DFT results

non-crystalline Ga2O3, O atom (bonded to 3 Ga at 1.80 to 1.91 Å), quenched sample no. 4, free of defects by LAK on r2SCAN geometries (remark: such values missed their lab check; a learned potential made the glass) => quadrupole coupling C_Q of ¹⁷O 4.74 MHz
amorphous oxide of In and Zn in the atomic ratio 1:2, H atom (neighbours Zn at 1.77 Å (which has 4 O), Zn at 1.81 Å (5 O), Zn at 1.94 Å (4 O); nearest O at 2.25 and 2.30 Å) with the most spin in its sphere at interstitial H (charge 0; as H on metal; nearest metals Zn at 1.8 Å, Zn at 1.8 Å, Zn at 1.9 Å, Zn at 2.8 Å and In at 3.2 Å) by LAK on r2SCAN geometries (remark: a learned potential made the glass; this form is never the stable one in HSE06) => net s spin on the atom (in its PAW sphere) 0.187 electrons
silicon, Cl_i–S_Si complex, charge 0, spin 1/2, about Cs symmetry, nucleus: Si with 4 Si at 2.35 to 2.36 Å, 5.61 Å from the atom with the most spin, mean of 2 alike by hybrid DFT (HSE06) => net spin on the atom (in its Voronoi cell) 0.019 electrons, net s spin on the atom (in its PAW sphere) 0.004 electrons, net p spin on the atom (in its PAW sphere) 0.006 electrons
a-InGaZnO4 model prepared by cooling at 3 K/ps, O atom (bonded to 2 In and 2 Ga; 2.78 Å from the defect) at an O vacancy holding one H (charge -1; as H on metal; the missing O was bonded to 3 Ga; nearest metals Ga at 1.9 Å, Ga at 2.4 Å, Ga at 2.5 Å, Ga at 2.7 Å and Zn at 3.4 Å) by DFT (r2SCAN) (remark: such values missed their lab check; a learned potential made the glass; it may ionize in a larger cell; metals trap two of the electrons, and in HSE06 such forms are almost never as stable as charge +1) => quadrupole coupling C_Q of ¹⁷O 3.58 MHz, field-gradient asymmetry η 0.20
AlN in the flat-layer P6_3/mmc-type hexagonal structure (planarity imposed), with Zn on 12.5% and Mo on 4.17% of cation sites, relaxed lattice parameters and positions (zero stress), one Al40Zn6Mo2N48 SQS, no configurational averaging by HSE06 on r2SCAN+rVV10 geometries (remark: this method missed its lab check; a structure has almost no gap, so the k-mesh may be too coarse) => calculated band gap (counting any defect levels) 0.70 eV
ionizing collision of an electron with a free Co(O)H2 molecule producing CoH2 + O⁺ + 2e by ωB97M-V//ωB97X-D3(BJ) (remark: not checked against measurements; unsure, as CCSD(T) disagrees; the double hybrid and the other functionals disagree; a species has a lower, rearranged form; the neutral has a lower form) => thermochemical threshold energy at 0 K 16.47 eV
an O vacancy near the interface of Al2O3 on cation-terminated In0.5Ga0.5As(001), 0.8 Å into the amorphous Al2O3 from interface 2, the lower cation-terminated (001) face of In0.5Ga0.5As against Al2O3, at a site bonded to 1 Al + 1 Ga + 1 In by DFT (r2SCAN) (remark: one site in one model; includes a wider rearrangement of the stack; a lower structure may be missing; the same calculation in HSE06 missed its lab check) => effective correlation energy U (charge +1) -0.47 eV
CH2NH2(ads) → CHNH2(ads) + H(ads) on the Mo(321) surface by r2SCAN+rVV10//rev-vdW-DF2 (remark: the same calculation in rev-vdW-DF2 missed its lab check) => activation barrier from the adsorbed reactant 0.80 eV